DFT results

B1 ErS, +1.2% axial strain in the [001] direction by MACE-MPA-0 (machine-learned potential) (remark: not the ground state) -> energy relative to the unstrained cell 1.922 meV/atom, uniaxial stress, positive in tension 2.463 GPa
SnSeN2S [I-4m2], +1% axial strain in the [110] direction by PET-MAD-S 1.6 (machine-learned potential) -> energy relative to the unstrained cell 0.486 meV/atom, uniaxial stress, positive in tension 1.213 GPa
Cd5ZnS5Se [P2], +3% uniaxial strain along [001] by SevenNet-l3i5 (machine-learned potential) -> energy relative to the unstrained cell 2.374 meV/atom, uniaxial stress, positive in tension 1.034 GPa
Fe4CoPdNi2 [Amm2], (001) biaxial strain, ε∥ = +4.5%, ε⊥ = 0 by EAM (force field) -> energy relative to the unstrained cell 41.39 meV/atom, mean in-plane stress, positive in tension 11.31 GPa
Cs4ZnCl6 [Im-3m], +3% axial strain in the [001] direction by DFT-PBEsol -> energy relative to the unstrained cell 1.298 meV/atom, uniaxial stress, positive in tension 0.458 GPa
MoSTe [R3m], +2% axial strain in the [1-100] direction by optB88-vdW -> energy relative to the unstrained cell 3.931 meV/atom, uniaxial stress, positive in tension 2.723 GPa
SiGe [Ama2], -1% axial strain in the [010] direction by DFT-PBEsol -> energy relative to the unstrained cell 0.740 meV/atom, uniaxial stress, positive in tension -1.051 GPa
WMo3N4 [C2/m], +1.5% uniaxial strain along [010] by PET-OMat-S (machine-learned potential) -> energy relative to the unstrained cell 2.804 meV/atom, uniaxial stress, positive in tension 5.894 GPa
Si2N2O [Cmc21], +1% biaxial strain in the (001) plane by DFT-PBEsol -> energy relative to the unstrained cell 2.371 meV/atom, mean in-plane stress, positive in tension 3.442 GPa
rutile GeO2 [P42/mnm], -0.5% biaxial strain in the (001) plane by AM05 -> energy relative to the unstrained cell 0.505 meV/atom, mean in-plane stress, positive in tension -1.648 GPa
Fe7CoPdNi5 [P4mm], biaxial ε∥ = -1%, (001) plane by MACE-MPA-0 (machine-learned potential) -> energy relative to the unstrained cell 1.602 meV/atom, mean in-plane stress, positive in tension -2.260 GPa
LiBaAs [P-6m2], biaxial ε∥ = -1.2%, (0001) plane by DFT-PBE -> energy relative to the unstrained cell 2.377 meV/atom, mean in-plane stress, positive in tension -1.117 GPa
BaTiO3 [Amm2], +2% biaxial strain in the (001) plane by DFT (LDA) -> energy relative to the unstrained cell 11.05 meV/atom, mean in-plane stress, positive in tension 7.046 GPa
Ga2SbAs [P-4m2], +1.5% biaxial strain in the (100) plane by DFT (LDA) -> energy relative to the unstrained cell 4.134 meV/atom, mean in-plane stress, positive in tension 1.879 GPa
Pb2SnTiO6 [Pmm2], under +2.25% shear between [100] and [010] by DFT-PBE -> energy relative to the unstrained cell 1.828 meV/atom, shear stress 1.739 GPa
TiMoN2 [P-6m2], -1.2% axial strain in the [1-100] direction by PET-OMat-S (machine-learned potential) -> energy relative to the unstrained cell 1.925 meV/atom, uniaxial stress, positive in tension -5.243 GPa